Compound & Space group & Functional & Remark & Result \\
\hline
monoclinic La₃AsTe₃ & P2₁/m & r2SCAN+rVV10 & - & formation enthalpy -1.76 eV per atom \\
Zr4CuO2 & Cmcm & r2SCAN+rVV10 & - & density 7.27 g cm⁻³; energy above the lowest-energy combination of other phases 50 meV atom⁻¹; cohesive energy 6.56 eV per atom; density of states at the Fermi level 0.44 per eV per atom \\
tetragonal TmOBr(001) surface & P4/nmm & HSE06, as a correction to r2SCAN+rVV10 & 4f levels left out & ionization energy (HSE06) 7.79 eV; E_vac − EC (HSE06) 2.29 eV \\
AlB2-type hafnium diboride(10-12) surface & P6/mmm & r²SCAN & - & specific surface energy 3.64 J/m^2 \\